formula; symmetry; system; functional; remark; result
Ag3Cu3GaSb; R3m; -; LDA; doubtful: it includes the strain energy of another functional's geometry; energy of formation 0.2 eV per atom
Sn2WZrS4; #187; (0001) biaxial strain, ε∥ = +2.25%, ε⊥ = 0; LDA; -; density of states within about 0.2 eV of the Fermi level 0.348 states/eV per atom
Si2GeO6; C222; -2.4% biaxial strain in the (001) plane; SevenNet-0 (machine-learned potential); -; "energy relative to the unstrained cell 6.293 meV/atom; mean in-plane stress, positive in tension -2.801 GPa"
ordered ZnSn0.5Ge0.5O3; #146; biaxial ε∥ = +1.6%, (10-10) plane; SevenNet-0 (machine-learned potential); -; volume 11 Å³ per atom
Fe2ScIn3S8; R-3m; -0.75% biaxial strain in the (0001) plane; PW91; -; net moment 0.6 μB per atom
Pt5CoFe4; #123; -; EAM (force field); -; volume 13 Å³ per atom
PtCo2Si6; #164; -; MACE-MPA-0 (machine-learned potential); -; lowest optical phonon at the zone centre (negative if imaginary) 60.95 cm⁻¹
Al2Ga2P3As; Pm; at 0.5 GPa; GFN1-xTB (tight binding); -; volume 22 Å³ per atom